Simulation summary

formula & space group & theory & calculated band gap [eV] \\
\hline
ZrTi2Sn2S10 & C2/m & HSE06+D3(BJ) & 1.1 \\